GFN1-xTB (tight binding) run on AgCu₂I₄ (P-42m, no. 111), -2.4% equibiaxial strain in (001) (remark: doubtful: the average over energy may be far from the value at the Fermi level itself, and can even change the other way) finished: density of states within about 0.2 eV of the Fermi level = 1.114 states/eV per atom
r2SCAN meta-GGA run on cubic niobium-tin, uniaxially strained by -1.6% along [001] finished: density of states within about 0.2 eV of the Fermi level = 1.221 states/eV per atom, energy relative to the unstrained cell = -0.232 meV/atom, uniaxial stress, positive in tension = -1.921 GPa
PBEsol+SOC run on ordered PdNiGe₀.₅Si₀.₅ (P4mm, no. 99) finished: density of states within about 0.2 eV of the Fermi level = 0.157 states/eV per atom
rSCAN run on CoAuBi₃ (P2₁/m, no. 11) finished: density of states within about 0.2 eV of the Fermi level = 0.556 states/eV per atom
vdW-DF3-opt1 run on CSi₇ (R3, no. 146) finished: density of states within about 0.2 eV of the Fermi level = 0.124 states/eV per atom
optB88-vdW run on PdCo8 (I4/mmm) finished: density of states within about 0.2 eV of the Fermi level = 1.133 states/eV per atom, spin polarisation near the Fermi level = -74.35 %, largest spin moment on one atom = 1.674 μB
r2SCAN+SOC run on Ba2Al3Si (P-6m2) finished: density of states within about 0.2 eV of the Fermi level = 0.591 states/eV per atom
SCAN+rVV10 run on NbAu₅ (Cmmm, no. 65) finished: density of states within about 0.2 eV of the Fermi level = 0.767 states/eV per atom